{"formula": "the reactant complex of the gas-phase reaction MoO2Br2 + cyclo[NHSiH2NHSiH2] → MoO2(cyclo[NSiH2NHSiH2])Br + HBr", "case": "singlet; second reactant: a molecular model of a silazane ring of two Si; surface modeled: silicon nitride", "xc": "ωB97X-D3(BJ)", "H-Br internuclear distance for the bond formed in going from reactants to products [Å]": 2.83, "bond order (Mayer) of the H–Br bond formed on going from reactants to products": 0.00}
{"formula": "transition state for the gas-phase silylation reaction TiBr4 + SiHCl3 → Ti(SiCl3)Br3 + HBr", "case": "on the singlet potential energy surface", "xc": "ωB97X-D3(BJ)", "distance between the H and Br atoms of the bond being made [Å]": 1.50, "H–Br Mayer bond order (forming bond)": 0.67}
{"formula": "MoO2Br2 + HOSiH2OSiH2OH → MoO2(OSiH2OSiH2OH)Br + HBr transition state (gas phase)", "case": "singlet path; second reactant: a molecular model of a pair of neighbouring silanols; surface modeled: silica", "xc": "ωB97X-D3(BJ)", "remark": "another of the model's groups binds in the highest saddle, which may lie too low", "distance between the H and Br atoms of the bond being made [Å]": 1.57, "H–Br Mayer bond order (forming bond)": 0.68}
{"formula": "transition state for the gas-phase silylation reaction WBr5 + SiH4 → W(SiH3)Br4 + HBr", "case": "reaction path with 2S+1 = 2", "xc": "ωB97X-D3(BJ)", "remark": "a structure keeps a stray imaginary mode", "distance between the H and Br atoms of the bond being made [Å]": 1.46, "H–Br Mayer bond order (forming bond)": 0.78}